First-principles data

At the r2SCAN + transition-state theory with r2SCAN vibrations level, the Rh vacancy on the Al/Rh-terminated (211) surface of CsCl-type RhAl (without surface reconstruction) (remark: this method missed its lab check on pure metals' adatoms; uses lower magnetic states in which it wasn't relaxed; this ideal face wouldn't be stable in equilibrium) shows a log10 of the defect's own diffusion coefficient in cm²/s at 300 °C (across [01-1]) of -27.3.

At the r2SCAN+rVV10//rev-vdW-DF2 level, TiBr<sub>3</sub>/TiSi(210) (Si termination, lattice parameters b < c < a) (remark: the same calculation in rev-vdW-DF2 missed its lab check on binding energies) shows a harmonic free energy of adsorption at 10 Pa (200 °C) of -1.85 eV, a harmonic free energy of adsorption at 10 Pa (300 °C) of -1.57 eV and a harmonic free energy of adsorption at 10 Pa (400 °C) of -1.29 eV.

At the HSE06 on r2SCAN geometries level, an O atom (bonded to 2 In and 1 Ga; 3.54 Å from the defect) at an O vacancy holding two H (charge 0; as one H on metal and a hydroxyl; the missing O was bonded to 3 In; nearest metals In at 2.0 Å, In at 2.1 Å, In at 2.3 Å, Zn at 3.0 Å and Zn at 3.2 Å) in amorphous InGaZnO4 (remark: such values missed their lab check; a learned potential made the glass; it may ionize in a larger cell; includes a lasting rearrangement of the glass) shows a quadrupole coupling C_Q of ¹⁷O of 5.22 MHz.

At the PBE0-D3(BJ) on r2SCAN+rVV10 geometries level, the reaction Si-CH3 + HCl → Si-Cl + CH4 of one molecule with one Si-CH3 bond in low-k organosilicate glass (SiCOH) with a 1:3 CH3:Si ratio (Si<sub>30</sub>C<sub>10</sub>O<sub>55</sub>H<sub>30</sub> supercell) (attack on Si bonded to 3 O and 1 C, cleaving one 1.84 Å bond to C that carries 3 H and 1 Si, at 111°, 111° and 111° to that bond, site chosen for low product energy) (remark: the glass is a bond-switching model) shows a computed gap of the cell at Γ (before the molecule comes) of 8.08 eV, a computed gap of the cell at Γ (with the molecule beside it, before it reacts) of 8.10 eV, a computed gap of the cell at Γ (at the transition state) of 6.33 eV and a computed gap of the cell at Γ (in the product) of 8.03 eV.